{"compound": "Na3LuCl6", "space_group": "R-3", "method": "PET-OMAD-S (machine-learned potential)", "volume per atom [Å³ per atom]": 25.7}
{"compound": "Sc8Ag4LiMg2Cu", "space_group": "Imm2", "method": "PET-OMat-S (machine-learned potential)", "volume per atom [Å³ per atom]": 20.5}